Simulation summary

r2SCAN gives Pt3InSn5 [C2/m] a bulk modulus K of 108 GPa.

r2SCAN predicts that rhombohedral Fe13Cu2Si4 [R-3m] has a bulk modulus K of 177 GPa.

r2SCAN predicts that KAl2PSe2 [P-4m2] has a bulk modulus K of 46 GPa.

r²SCAN+rVV10 predicts that RbLa4InTe4 [C2/m] has a bulk modulus K of 40 GPa.

r2SCAN gives cubic Lu6Os7Ga16 [Fm-3m] a bulk modulus K of 144 GPa.

r2SCAN gives cubic CaCu7O12 [Im-3] a bulk modulus K of 198 GPa.

r2SCAN gives tetragonal Ba3Zr3O8 [P4/mmm] a bulk modulus K of 126 GPa.

r²SCAN+rVV10 gives monoclinic Na6Bi2O [C2/m] a bulk modulus K of 22 GPa.